DFT results

Compound; Space group; Theory; Enthalpy of formation [eV atom⁻¹]; measured
Fe2O3; Cmc2_1; r²SCAN+U; -1.56; Fe2O3 (R-3c): formation enthalpy = -825.5 kJ/mol (298 K)